DFT results

HSE06 gives a near-interface Ge dangling-bond defect backed by one Ge and two Si at SiO2 on relaxed Si0.5Ge0.5(001) (0.5 Å into the Si0.5Ge0.5 from interface 2, total charge -1, reaction: Ge-H → H in one of that atom's back bonds) (remark: one path at one site in one model; the products have a lower arrangement; this method missed its lab check) an energy of the final state relative to the neutral passivated site alone and an electron at the conduction edge of Si0.5Ge0.5 of 1.60 eV.